Computed values

| Formula | Symmetry | System | Functional | Remark | Result |
|---|---|---|---|---|---|
| bulk diffusion of Sb in fcc Ir | - | - | RPBE | the same calculation in r2SCAN missed its lab check | activation energy for migration of the Sb–vacancy pair on Ir sites 2.53 eV |
| hydroxylated (101) face of α-cristobalite SiO2 with 4.9 OH nm⁻² present as single silanols | - | band of the bend of OH bonded to Si (mixed with the Si-O stretch of OH bonded to Si; motion of the slab's own bonds; the lower in wavenumber of 2 such; one mode per cell) at the reacting site before the step O-SiMe3* + Al2Me6 → O-Al2Me5* + SiMe4 (earlier: SiMe3(NMe2) binds at O-H and loses NMe2 as HNMe2), computational cell 1.6 nm² in area | rev-vdW-DF2 | not checked against measurements | IR intensity per cell from the dynamic dipole normal to the surface 0.5 km/mol |
| amorphous InGaZnO4 with 6.9 OH per nm² | - | band of the bend of OH bonded to Ga (the lower in wavenumber of 2 such; one mode per cell) at the reacting site before the step O-H* + HfCl4 → O-HfCl3* + HCl, 1.2 nm² cell | r2SCAN+rVV10 | such values missed their lab check in r2SCAN+rVV10; one small patch, and a learned potential made the glass | harmonic frequency 826 cm^-1 |
| m-ZrO2 | - | (Si_Zr–Si_Zr) defect complex, charge state 0, C1 symmetry | PBEsol at r2SCAN's lattice | - | mean distance from Si to 4 O neighbours for the defect's Si with the shorter distance to its nearest O, 72-site cell, one k-point 1.663 angstrom; average Si–O bond length over 3 neighbors, defect's Si with the longer nearest-O distance, 72-site supercell, single k-point 1.798 angstrom |
| reaction H2* + Cl* → HCl* + H* on Al-terminated D023-ZrAl3(110) | - | - | RPBE//rev-vdW-DF2 | DFT didn't follow the whole path | activation energy relative to the separately adsorbed reactants 1.59 eV |
| Sb2 Te3 | R-3m, No. 166 | tetradymite structure, stretched along [0001] under uniaxial stress | r2SCAN+rVV10 | - | min. Sb-Te distance at max. stress (neighbors defined at zero strain) 3 angstrom; maximum Sb–Te bond length at peak stress (bonds as defined in the unstrained crystal) 3.18 angstrom |
| lutetium-doped tetragonal ZrO2 (space group P42/nmc) with Lu on 6.25% of its cation sites and compensating vacancies on 1.56% of its O sites | - | on a (001) polar-phase template at -2% epitaxial strain, in its own energetically favored orientation, one Zr30Lu2O63 quasirandom configuration | DFT (LDA) | the same calculation in r2SCAN+rVV10 missed its lab check | energy relative to the polar orthorhombic Pca2_1 film -32.3 meV per formula unit |
| c-BN | - | Ag_B | DD-RSH-CAM | this charge state isn't settled | shortest Ag–N separation, defect charge +1 1.91 angstrom; off-center displacement of Ag (charge state +1) 0.01 angstrom; shortest Ag–N separation, defect charge 0 1.91 angstrom; off-center displacement of Ag (charge state 0) 0.05 angstrom; shortest Ag–N separation, defect charge -1 1.91 angstrom; off-center displacement of Ag (charge state -1) 0.02 angstrom |
| a-HfO2 surface, OH coverage 6.7 nm⁻² | - | reaction O-H* + Zr(NMe2)4 → O-Zr(NMe2)3* + HNMe2 (first ligand exchange), slab model with a 1.19 nm² lateral cell | r2SCAN+rVV10 | not checked against measurements; one patch of a glass that a learned potential made | pre-reaction adsorption energy, negative when bound -2.20 eV; reaction energy ΔE, separated reactants → separated products -1.92 eV; reaction energy at the most stable site found, from separated reactants to separated products -2.35 eV; reaction energy from separated reactants to adsorbed products, before desorption -2.74 eV; desorption energy E_des (gaseous product) 0.82 eV |
| amorphous 4:1:1 indium-gallium-zinc oxide | - | O atom (bonded to 2 In, 1 Ga and 1 Zn; 3.11 Å from the defect) at interstitial H (charge +1; as a hydroxyl; nearest metals Ga at 2.7 Å, Ga at 2.7 Å, In at 2.8 Å, In at 2.8 Å and In at 3.0 Å) | DFT (r2SCAN) | such values missed their lab check; a learned potential made the glass | NQCC C_Q for ¹⁷O 2.46 MHz; electric-field-gradient (EFG) asymmetry η 0.63 |
| zinc-blende ZnSe | F-43m | Sb on Zn's site, charge +1 | DFT (r2SCAN) | - | off-center displacement of Sb 0.00 angstrom |
| antipolar orthorhombic (Pbca) HfO2 with Be on 3.12% of the cation sites and compensating vacancies on 1.56% of the O sites | - | clamped to the polar phase's (111) plane at +2% biaxial strain, in its own lowest orientation, one quasi-random Hf31BeO63 cell | DFT-PBEsol | not checked against measurements | energy relative to the polar orthorhombic Pca2_1 film 6.0 meV per formula unit |
| single Os adatom on clean α-Al2O3(0001) | - | - | transition-state theory on r2SCAN+rVV10 | this method missed its lab check on barriers; the search for paths was incomplete | single-path hopping rate in the most favourable direction at 25 °C 110000 s⁻¹; single-path hopping rate in the most favourable direction at 100 °C 3.3e+06 s⁻¹; single-path hopping rate in the most favourable direction at 250 °C 1.7e+08 s⁻¹; single-path hopping rate in the most favourable direction at 400 °C 1.5e+09 s⁻¹ |
| fragmentation of surface-bound Zn(C2H5)2 into surface-bound Zn(C2H5) and C2H5 on the (110) face of molybdenum initially covered by 3.6 C2H5/nm² | - | slab area 1.12 × 10⁻¹⁴ cm² per cell | rev-vdW-DF2 | this method missed its lab check on clean surfaces' barriers; the layer rearranges into a higher form than its reference, and a lower one may exist | energy of the activated complex relative to the reactant in the gas phase -1.34 eV; transition-state energy relative to that on the clean surface, both referenced to the gas phase 0.31 eV |
| the reactant complex of the gas-phase ligand exchange CuI + SiH2Cl2 → CuH + SiHCl2I | - | singlet | PW6B95-D3(BJ)//ωB97X-D3(BJ) | not checked against measurements | enthalpy relative to the separated reactants at 298 K -73.1 kJ mol⁻¹ |
| gas-phase formation of WBr2Cl3 and HBr from WBr3Cl2 and HCl by protonolysis | - | - | PW6B95-D3(BJ)//ωB97X-D3(BJ) | the same calculation in ωB97M-V missed its lab check on transition metals' reaction enthalpies; strong spin-orbit coupling is left out | enthalpy change from reactants to products at 298 K 3.9 kJ mol⁻¹ |